DFT results

Formula & System & Method & Remark & Binding energy offset of the zirconium 3d5/2 photoemission peak from the substrate's own peak [eV] \\
\hline
OH-terminated m-ZrO$_{2}$(001) (7.5 bridging OH nm⁻²) & surface Zr atom (bonded to 6 O, and to O of the adsorbate; 1.1 Å below the adsorbate-free surface's top heavy atom) beside the adsorbed product of the step O-H* + MoO2Cl2 → O-MoO2Cl* + HCl, at a coverage of 0.93/nm² & PBEsol ΔSCF on r2SCAN+rVV10 geometries & its lab check passed, but had no case like this; the product may have lower forms; less sure for a transition metal in a compound & -0.11 \\